{"compound": "α-Ga2O3 (R-3c) containing 2.6×10²¹ cm⁻³ substitutional Ta on Ga sites (6.25% site fraction)", "system": "periodic array of neutral dopants, at the undoped r2SCAN lattice, no spin-orbit coupling", "method": "r²SCAN", "remark": "not checked against measurements; dopant states pin the Fermi level, so the carrier count is an estimate", "mean energy of the third-lowest majority-spin Ta d level in the conduction band (above the valence band edge) [eV]": 5.48, "bottom of the third-lowest majority-spin Ta d level in the conduction band (above the valence band edge) [eV]": 5.44, "top of the third-lowest majority-spin Ta d level in the conduction band (above the valence band edge) [eV]": 5.54, "filling of the third-lowest majority-spin Ta d level in the conduction band [%]": 0.0, "share on Ta of the third-lowest majority-spin Ta d level in the conduction band [%]": 75}